Computed values

Q: What does r²SCAN give for orthorhombic Cs4LiNi3O8 in Amm2, #38?
A: The density is 3.98 g/cm³, the energy above competing phases is 109 meV/atom and the cohesive energy is 3.82 eV/atom.

Task: estimate the PBE result for Y2TiVO6 in P21/c.
Answer: density 5.37 g/cm³, energy above competing phases 60 meV/atom and cohesive energy 6.87 eV/atom